We ran r²SCAN on the Si_Al–H_i pair in rhombohedral LaAlO3 (remark: Si_Al–H_i(+2) is lower with its parts further apart) and found that its metastable (2+/+) thermodynamic transition level above the valence band edge is 4.11 eV.